Computed values

- orthorhombic Bi1 Co2 Hf1 in Pmma: r2SCAN+rVV10 V/N 18.8 Å3/atom
- tetragonal C1 Nb2 S2 Sr1 in P4/mmm, no spin: r²SCAN V/N 19.1 Å3/atom
- rhombohedral Ca1 Cu3 O12 Sn1 Tc3 in R-3: r2SCAN+U V/N 10.7 Å3/atom
- In2IrO5 in C2/c: r²SCAN V/N 11.9 Å3/atom
- triclinic S5 Sb1 Sc2 in P-1: r2SCAN+rVV10 V/N 22.6 Å3/atom
- Ca3LaGaSb4 in Pca21: r²SCAN V/N 31.4 Å3/atom
- NiIn2Sb3 in I4cm: r2SCAN+rVV10 V/N 24.4 Å3/atom
- monoclinic Br8 Ge1 Sb1 in C2: r2SCAN+rVV10 V/N 33.7 Å3/atom